Calculated properties

compound	symmetry	case	theory	result
AgAs₃	R3̄m	-	HSE06	heat of formation 0.22 eV per atom
CaSWO₆	P3	-	rMS-RPBEl	electron effective mass m* 2.05 m0
Ru₂AlNi	Pmm2	-	LDA	average DOS within approximately ±0.2 eV of the Fermi level 0.661 states/eV per atom; Fermi-surface average of vF 3.280 10⁵ m/s
TaRh2B4	Immm	-0.75% uniaxial strain along [001]	PBEsol	lowest ω_opt(Γ) (< 0 if imaginary) 115.2 cm-1